Within r2SCAN ΔSCF, the Cl_Te–Ag_Cd complex in zinc-blende cadmium telluride (F-43m) (charge 0, atom: Ag with 3 Te at 2.71 Å, part of the defect) (remark: such values missed their lab check, which had only other elements) is found to have an Ag 3d BE shift referenced to the silver-on-cadmium defect with charge -1 of 0.55 eV, an initial-state Ag 3d binding-energy shift with respect to the Ag_Cd defect with charge -1 of 0.39 eV and a final-state contribution to the Ag 3d core-level shift relative to Ag on the Cd site in charge state -1 of 0.16 eV.